Computed values

Within r2SCAN+U+rVV10, KFeRhCl6 in P312 is found to have a shortest Rh–Cl bond length of 2.35 Å, a shortest Fe–Cl bond length of 2.48 Å and a shortest K–Cl bond length of 3.07 Å.
Within HSE06, orthorhombic C4H4AgF4N2NbO in Cmce is found to have a calculated minimum direct band gap of 2.77 eV and a calculated SOC-corrected band gap of 2.75 eV.
Within r²SCAN, triclinic MgZr(PO4)2·4H2O in P-1 is found to have an E_f of -2.01 eV per atom.
orthorhombic RbYbBr3 in Pnma was studied in r2SCAN + spin-orbit coupling, where its r²SCAN bandgap including SOC equals 0.40 eV.
Within r²SCAN, tetragonal TiTa2Si2 in P4/mbm is found to have a R(450 nm) of 44 %, a R(550 nm) of 53 %, a R(633 nm) of 58 % and a R(650 nm) of 58 %.
Within r2SCAN+rVV10, monoclinic C16H14CaN2O4 in C2/c is found to have a compression modulus of 18 GPa.
monoclinic PtGeO4 in C2/m was studied in r2SCAN+rVV10, where its K/μ equals 1.50, its v_l equals 4.50 km s⁻¹, its shear wave velocity equals 2.67 km s⁻¹, its average sound velocity equals 2.96 km s⁻¹, its θ_D equals 394 K and its glass limit of κ_lat equals 1.1 W/m·K.
Ir2HfGa in P4/mmm was studied in r²SCAN, where its calculated electronic band gap equals 0.00 eV.
Within r2SCAN+rVV10, monoclinic Ag2OsCl4F2 in C2/m is found to have a maximum integrated spin magnetization within an atomic sphere of 0.92 Bohr magnetons.
Within r²SCAN, Li5TaO5 in C2/m is found to have a stiffness coefficient c44 of 60.8 GPa, a stiffness coefficient c55 of 56.4 GPa, a stiffness coefficient c66 of 92.8 GPa, a stiffness coefficient c15 of 1.4 GPa, a stiffness coefficient c25 of 16.6 GPa and a stiffness coefficient c35 of -12.4 GPa.
Within r²SCAN, orthorhombic Co5NiAl6 in Cmmm is found to have a compression modulus of 178 GPa.
Within r2SCAN+rVV10, orthorhombic ZrTe5 in Cmcm is found to have a compression modulus of 25 GPa.